At the HLE17 level, a thin (110)-oriented layer of SnAu (about 15 Å thick) shows a calculated band gap of 0.00 eV. According to MACE-MPA-0 (machine-learned potential), the Cu2GeSe2Te (100) surface [Imm2] (6.1 Å film) has a surface energy of 0.27 J/m².